Calculations on N-terminated ε-TaN(10-11) with subsurface interstitial O (O areal density 1.2 nm⁻², energetically preferred site between 2.15 and 4.3 Å deep) with r2SCAN+rVV10 on rescaled rev-vdW-DF2 geometries (remark: the same calculation in rev-vdW-DF2 missed its lab check on pure metals) yield an absorption energy (O referenced to gas-phase H2O − H2, negative = exothermic) of -0.06 eV and an energy relative to the O adatom of 2.37 eV. Calculations on the tantalum–nitrogen complex (Ta_Hf–N_i) in monoclinic hafnium dioxide in #14 (charge 0, on the O site with 3 Hf at 2.04 to 2.14 Å, atom: N with 1 O at 1.49 Å, 1 Ta at 2.04 Å and 2 Hf at 2.16 to 2.22 Å, part of the defect) with HSE06 ΔSCF on r2SCAN geometries (remark: such values missed their lab check) yield a N 1s XPS chemical shift vs. N on the O site (q = -1) of 2.76 eV. Calculations on an O atom (bonded to 4 In; 2.62 Å from the defect) at interstitial H (charge +1; as a hydroxyl; nearest metals In at 2.6 Å, Ga at 2.7 Å, In at 2.7 Å, In at 2.9 Å and In at 3.0 Å) in In-Ga-Zn oxide (amorphous, 3:1:1 metal atomic ratio) with DFT (r2SCAN) (remark: such values missed their lab check; a learned potential made the glass) yield a ¹⁷O quadrupole coupling constant (C_Q) of -3.29 MHz and an electric field gradient asymmetry parameter of 0.65. With DFT (r2SCAN), we obtain for the lanthanum–magnesium complex (La_Hf–Mg_Hf) in ordered Hf0.5Zr0.5O2 in #7 (ordered alloy, ground-state structure in each charge state) (remark: not checked against measurements) a relaxation volume ΔV_rel of the -1 charge state, Fermi energy at the valence band edge of 12.5 Å³, a V_rel (q = -1, E_F = CBM) of 10.4 Å³, a dE_f/dε_∥ ((001) biaxial strain, tension positive, charge state -1, E_F = E_VBM) of -140 meV/% and a dE^f/dε under [100] uniaxial tension, charge state -1, E_F = E_V of 47 meV/%. Calculations on the reactant complex of the gas-phase reaction Ta(N(CH3)2)5 + SiH3OH → Ta(N(CH3)2)4(OSiH3) + HN(CH3)2 (singlet; second reactant: a molecular model of a lone silanol, in its smallest model; surface modeled: silica) with ωB97X-D3(BJ) yield a tantalum–nitrogen distance for the bond that the reaction cleaves of 2.07 Å, a Mayer bond order for the tantalum–nitrogen bond that undergoes cleavage in the reaction of 0.98, a hydrogen–oxygen distance for the bond that the reaction cleaves of 0.96 Å, a Mayer bond order for the hydrogen–oxygen bond that undergoes cleavage in the reaction of 0.88, a Ta–O distance (bond formed in the reaction) of 2.41 Å and a Mayer bond order (MBO) of the Ta–O bond created during the reaction of 0.30. Calculations on the aluminum–fluorine complex (Al_La–F_O) in hexagonal lanthanum(III) oxide (charge 0, spin 1/2, on the O site with 6 La at a mean 2.73 Å, about C1 symmetry, nucleus: O with 4 La at 2.33 to 2.39 Å, 2.39 Å from the atom with the most spin) with hybrid DFT (HSE06) (remark: the cell is far too small for this state) yield an isotropic part of the ¹⁷O hyperfine tensor of -2.04 MHz, an anisotropic part b of the ¹⁷O hyperfine interaction (A∥ = a_iso + 2b) of -3.94 MHz, a C_Q(¹⁷O) of 0.88 MHz, an asymmetry parameter η of 0.59, a Voronoi spin population of the atom of 0.074 electrons and an integrated p spin density inside the atomic PAW sphere of 0.015 electrons. Calculations on nitrogen replacing oxygen (N_O) in monoclinic zirconium oxide in #14 (on O bonded to 4 Zr at 2.21 Å on average, magnetization 1 μB per cell at charge 0 and 0 μB per cell at charge -1, not the lowest-energy form at charge 0) with DFT (r2SCAN) (remark: one charge is never the lowest (negative U); the host also self-traps holes; from an extrapolated curve; such barriers missed their lab check, and real ones can be far lower) yield a hole capture barrier E_b (classical, CCD, initial charge state q = -1) of 0.01 eV and a ΔE_b for h⁺ capture (Marcus), initial charge state -1 of 0.01 eV. With DFT (r2SCAN), we obtain for solute K atoms in ruthenium aluminide (RuAl) in #221 (element-rich limits at μ_i = μ_i(pure element) or where a vacancy formation energy reaches zero, other compounds neglected) (remark: this method missed its lab check; may not be converged with the cell's size; this route is in doubt) an equilibrium activation energy for diffusion by the Ru vacancy mechanism, relative to its most stable site (Ru-rich limit) of 3.55 eV and an activation energy for Ru-vacancy-mediated diffusion at equilibrium under Al-rich conditions, referenced to the most stable site of 2.13 eV. With DFT (PBEsol), we obtain for the band of the rock of NH2 bonded to Si (2 modes per cell) at the reacting site after the step N-H* + Mo(NtBu)2(NMe2)2 → N-Mo(NtBu)2(NMe2)* + HNMe2 on β-Si3N4(0001) (NH2: 6.0 nm⁻², NH: 6.0 nm⁻²) (computational cell 1.5 nm² in area) (remark: such values missed their lab check in r2SCAN+rVV10; the product may have lower forms) an ω_harm (intensity-weighted mean) of 878 1/cm. With PBEsol on HSE06 geometries, we obtain for the tin–vacancy complex (Sn_Ga–V_Ga) in gallium(III) nitride (GaN) (charge 0, spin 1, about Cs symmetry, nucleus: N with 3 Ga at 1.87 to 1.88 Å, 3.51 Å from the atom with the most spin) a ¹⁴N Fermi contact hyperfine constant of 6.41 MHz, a ¹⁴N dipolar HFCC A_dip (A∥ = A_iso + 2A_dip) of 3.93 MHz, a quadrupolar coupling constant C_Q for nitrogen-14 of -0.97 MHz and a Voronoi spin population of the atom of 0.176 electrons. With r2SCAN on HSE06 geometries, we obtain for interstitial Rh in 4H-SiC in P63mc (4H polytype, charge +2, spin 1/2, about Cs symmetry) an integrated spin density summed over all C sites of 0.30 electrons, an integrated spin density summed over all Rh sites of 0.51 electrons and an integrated spin density summed over all Si sites of 0.20 electrons. With DFT (r2SCAN), we obtain for vacancy-compensated Gd-doped Pca2₁ Hf0.25Zr0.75O2, Gd on 6.25% of cation sites and vacancies on 1.56% of O sites (no applied stress, one quasirandom Zr23Hf7Gd2O63 supercell, single-domain homogeneous reversal, Pbcm-mediated, O crossing from one side of the cation planes to the other) (remark: not checked against measurements) a ferroelectric switching barrier of 146.2 meV per formula unit, an energy of the switched state referenced to the as-built state, dopants staying on the same sites of 3.7 meV per formula unit and a c-axis spontaneous polarization, half the polarization change on switching of 67.2 μC/cm2.